Calculated properties

With HSE06, we obtain for SnGe (space group R-3m) (+2% biaxial strain in the (0001) plane, other dimensions held) an average DOS within approximately ±0.2 eV of the Fermi level of 0.096 states/eV per atom.
With r²SCAN+rVV10, we obtain for SnIn4Te7 (space group P-3m1) an atomic volume of 31.4 A^3/atom.
With PET-OMat-S (machine-learned potential), we obtain for orthorhombic Sc$_5$Cr (space group Cmmm) (remark: not the ground state) an atomic volume of 22.5 A^3/atom.
Calculations on orthorhombic CaLaSi$_2$ (space group Amm2) with HSE12 yield an atomic volume of 24.6 A^3/atom.
Calculations on trigonal Ti$_3$MoAl$_2$ (space group P$\bar{3}$m1) with MS-PBEl yield a calculated band-gap energy of 0.00 eV.
Calculations on tetragonal MgCd$_2$HgSe$_4$ (space group I$\bar{4}$2m) ((001) in-plane biaxial strain of -1.2%) with HSE06 yield a strain along the (001) plane normal of 1.629 %.
With HISS, we obtain for tetragonal Zr$_3$GeO$_8$ (space group I$\bar{4}$2m) (shear strain of +0.75% between the [001] and [110] directions) a calculated band-gap energy of 6.61 eV.
Calculations on Nb3W5 (space group Pmm2) with r2SCAN yield a λ$_{ep}$ of 0.718 and a conduction-electron mean free path at 300 K of 2.943 nm.
With PET-OMat-S (machine-learned potential), we obtain for rhombohedral NiAg (space group R$\bar{3}$m) a polycrystalline shear modulus in the Voigt-Reuss-Hill approximation of 39.95 GPa, a polycrystalline Young's modulus (Hill) of 108.3 GPa, a C$_{11}$ of 200.9 GPa, a C$_{12}$ of 103.1 GPa, a C$_{13}$ of 80.29 GPa and a C$_{33}$ of 197.6 GPa.
With LDA, we obtain for D022 NbAl$_3$ (space group I4/mmm) ((110) in-plane biaxial strain of -1.6%) a calculated band-gap energy of 0.00 eV. In the lab, unstrained NbAl3 (tI8 (Al3Ti type), I4/mmm) shows a band gap of 0 eV (a metal, no gap).
Calculations on HgZn4STe4 (space group R3m) with HSEsol yield an atomic volume of 27.3 A^3/atom.
With PBEsol+SOC, we obtain for monoclinic MoTeS$_4$ (space group P2/m) ((100) in-plane biaxial strain of +2%) an average DOS within approximately ±0.2 eV of the Fermi level of 0.361 states/eV per atom, a largest local magnetic moment (spin contribution) of 1.654 Bohr magnetons and a largest single-atom μ$_{orb}$ (magnitude) of 0.052 Bohr magnetons.
Calculations on InOCl (space group Pmmn) with LDA yield a calculated band-gap energy of 2.47 eV.
With PBEsol, we obtain for Rh3Ru (space group Pm-3m) a lowest optical phonon frequency at Γ (imaginary shown as negative) of 180.3 cm^-1.
Calculations on monoclinic AgPt$_5$ (space group C2/m) with PBEsol yield an atomic volume of 15.2 A^3/atom.
With HSE06, we obtain for monoclinic Ag$_2$Bi$_2$S$_3$Se (space group C2) a calculated band-gap energy of 1.26 eV.